DFT results

r2SCAN+rVV10 run on MoW2Te2Se2S2 [P3m1, #156] finished: volume = 21.9 Å³/atom
r2SCAN meta-GGA run on Hf2Zr4In3N3 [C2/c] finished: average partial charge on hafnium by Bader partitioning = 1.50 e, average partial charge on zirconium by Bader partitioning = 1.46 e, average partial charge on indium by Bader partitioning = -0.95 e, average partial charge on nitrogen by Bader partitioning = -2.00 e